Computed values

bare Cu(111) surface, reaction Ru(EtCp)(dmpd) → C14H19Ru* + H* (by C-H scission; Ru(EtCp)(dmpd) = (2,4-dimethylpentadienyl)(ethylcyclopentadienyl)ruthenium) at a full inhibitor layer of butanethiol (bound by BuSH → C4H9S* + ½ H2; 6.1 per nm²), less one molecule per cell,, 1.48 nm² supercell by r2SCAN+rVV10 (remark: an unconfirmed saddle) -> Bader net atomic charge of the reacting C at the saddle point -0.03 e, Bader net atomic charge of the reacting H at the saddle point -0.15 e
bare Mo(110) surface, reaction Mo(CO)6 → Mo(CO)5* + CO* at a full inhibitor layer of diethyl sulfide (bound by Et2S → C2H5S* + C2H5*; 2.6 per nm²), 1.54 nm² supercell by r2SCAN+rVV10 (remark: other bonds change too; the inhibitors move aside, over an unknown barrier) -> Bader net atomic charge of the reacting C at the saddle point 0.01 e